Computed values

- IGZO (space group P2/m), vacancy–Sn defect pair (Vac_Ga–Sn_In), Ga and Zn ordered in rows, charge -1, spin 1/2, on the In site with 6 O at a mean 2.19 Å, about C1 symmetry: HSE06 net spin on all the Ga atoms -0.01 electrons, net spin on all the In atoms 0.00 electrons, net spin on all the O atoms 0.99 electrons, net spin on all the Sn atoms 0.00 electrons, net spin on all the Zn atoms 0.01 electrons
- gadolinium-doped Hf0.5Zr0.5O2 in the polar Pca2_1 phase, Gd on 12.5% of cation sites with compensating V_O on 3.12% of O sites, (111) film at -2% biaxial strain, one quasi-random Hf14Zr14Gd4O62 cell: LDA (remark: not checked against measurements) mean static permittivity (at fixed strain) 23.1, static permittivity normal to the film (at fixed strain) 24.0, mean optical permittivity 5.19, static permittivity along the long axis a (at fixed strain) 20.1, static permittivity along b (at fixed strain) 23.6, static permittivity along the polar axis c (at fixed strain) 25.6
- wurtzite cadmium sulfide (space group P6_3mc), Mo substitutional on Cd (Mo_Cd): HSE06 (remark: less sure for a partly filled d or f shell) transition level above valence band (+2/+1) 1.31 eV, transition level below conduction band (+2/+1) 0.92 eV, transition level above valence band (+1/0) 1.90 eV, transition level below conduction band (+1/0) 0.33 eV
- polar o-Hf0.5Zr0.5O2 with 6.25% of the cations replaced by Ce, (111) film at -1% biaxial strain, one quasi-random Hf15Zr15Ce2O64 cell, uniform polarization reversal with oxygen crossing the cation planes, through Pbcm: r2SCAN+rVV10 volume per cation site (at the transition state) 33.05 Å³, computed band gap (at the transition state) 2.40 eV
- hafnium oxide (space group Pca2_1), O vacancy defect (Vac_O), in its lowest form at each charge: r²SCAN (remark: not checked against measurements) relaxation volume (charge +2, Fermi level at the valence band top) 0.5 Å³, relaxation volume (charge +2, Fermi level at the conduction band bottom) 4.1 Å³, slope of the formation energy with tensile biaxial strain in the (001) plane (charge +2, Fermi level at the valence band top) -72 meV/%, slope of the formation energy with tensile strain under uniaxial stress along [100] (charge +2, Fermi level at the valence band top) -22 meV/%
- amorphous phase of In-Ga-Zn-O with 1:3:2 cation stoichiometry, O atom (bonded to 2 Ga and 1 Zn; 3.65 Å from the defect) at interstitial H (charge -1; as a hydroxyl; nearest metals Ga at 2.4 Å, Ga at 2.5 Å, Ga at 2.5 Å, Ga at 2.7 Å and In at 3.3 Å): r²SCAN (remark: not checked against measurements; a learned potential made the glass; it may ionize in a larger cell; metals trap two of the electrons, and in HSE06 such forms are almost never as stable as charge +1; without the cell's charged background, about 0.2 eV higher per unit of positive charge; with the core hole its sign may differ) initial-state O 1s binding-energy shift (relative to its element's mean in the defect-free film) 0.08 eV, initial-state O 1s binding-energy shift (relative to the same atom without the defect) 0.09 eV
- Ti(CH3NCH2) on the γ-TiAl(110) surface terminated by Al: rev-vdW-DF2 net Bader charge on the adsorbate -0.59 e, work function change on adsorption (one adsorbate per 1.37 nm²) -0.48 eV, highest harmonic wavenumber of the adsorbate 2989 cm-1
- c-silicon, Zn–As defect pair (Zn_Si–As_Si), charge 0, spin 1/2, about Cs symmetry, nucleus: Zn with 3 Si at 2.34 to 2.42 Å and 1 As at 2.45 Å, part of the defect, 2.41 Å from the atom with the most spin: HSE06 quadrupole coupling eQVzz/h of ⁶⁷Zn -26.2 MHz, field-gradient asymmetry η 0.28, net spin on the atom (in its Voronoi cell) 0.125 electrons, net s spin on the atom (in its PAW sphere) -0.003 electrons, net p spin on the atom (in its PAW sphere) 0.061 electrons, net d spin on the atom (in its PAW sphere) 0.009 electrons
- gaseous As(O)H2, name: dihydridooxoarsenic: B2GP-PLYP-D3(BJ)//ωB97X-D3(BJ) (remark: not checked against measurements) vertical ionization energy 10.23 eV, adiabatic ionization energy 8.86 eV, vertical electron affinity 2.09 eV, adiabatic electron affinity 2.32 eV, anion vertical detachment energy 2.46 eV
- wurtzite ZnO containing 4.17 at.% calcium relative to total cations, stress-free, one quasi-random Zn46Ca2O48 cell: HSE06 (remark: this method missed its lab check) computed band gap (counting any defect levels) 2.64 eV
- TiCl4 on Si-terminated C54 TiSi2(111) with 17.6 preadsorbed Ti atoms per nm², 1.36 nm² cell: RPBE//rev-vdW-DF2 (remark: the same calculation in rev-vdW-DF2 missed its lab check on clean surfaces; it may split as it lands) adsorption energy (negative if bound) -4.09 eV, change in adsorption energy from the clean surface (positive if weaker) -4.76 eV
- α-cristobalite SiO2(101) with 4.9 single silanols per nm², S atom (bonded to O and Si of the surface) of reacted atomic S (turned into HOS (with OH from the slab, on Si)), coverage 0.61 per nm²: PBEsol ΔSCF on r2SCAN+rVV10 geometries (remark: its lab check passed, but had no case like this; other products may be lower) core-level S 2p3/2 binding energy (from the vacuum level of the adsorbate-free surface, calibrated to one measured line) 169.54 eV